Computed values

| crystal | functional | shortest film–substrate distance [Å] | interface dipole potential [eV] |
|---|---|---|---|
| NbGe2(10-10) (P6_222)/AlP(110) (F-43m) junction | r2SCAN+rVV10 | 2.39 | -0.984 |
| CoSi(111) (P2_13)/La2O2S(0001) (P-3m1) junction | r2SCAN+rVV10 | 1.71 | 2.17 |
| Mg(10-10) (P6_3/mmc)/Cu2O(111) (Pn-3m) junction | r2SCAN+rVV10 | 2.08 | -0.391 |
| R-3m KLaS2(10-14) on Fd-3m Si(100) | r2SCAN+rVV10 | 2.21 | -1.44 |